DFT results

| compound | system | theory | remark | segregation energy from its most stable form, off the lattice sites beside an empty Si site, in bulk NiSi2 (negative if bound) (most stable site) [eV] |
|---|---|---|---|---|
| W_Si substitutional defect at the Σ5 (310)[001] symmetric tilt GB in NiSi₂ (fluorite) | 0.92 nm² per solute atom | DFT-PBEsol | not checked against measurements; the solute relaxes over 1 Å off that site | -0.78 |